Computed values

crystal	space group	theory	remark	energy of mixing from NiO and NiSe in the P42/mmc structure [meV/atom]
Ni₄Se₃O	I-42m	r²SCAN	doubtful: the cell and its end members may not have kept one structure	148.2